DFT results

formula; system; theory; remark; average bond length for the stretching mode [angstrom]; axial component of the bond's Cartesian interatomic force constant [eV/Å²]; assigned motion's contribution to the vibrational band [%]
otherwise H-terminated Si(001)-2×1; "band of the Si-Si stretch of SiH3 bonded to Si (mixed with the motion of the slab's own bonds; one mode per cell) at the reacting site after the step Si2H6(g) → SiH3* + SiH3* (at the two atoms of one dimer (bare Si and bare Ge)), 2.4 nm² cell"; r2SCAN+rVV10; the product may have lower forms; 2.347; 8.8; 72